Calculated properties

PBEsol+DMFT run on Nb2SnReSe8 (Cm), +2.25% uniaxial strain along [010], other dimensions held finished: largest paramagnetic-state d-shell local moment at long times = 0.176 Bohr magnetons, largest instantaneous d-electron local moment = 1.707 Bohr magnetons, quasiparticle mass renormalization = 1.094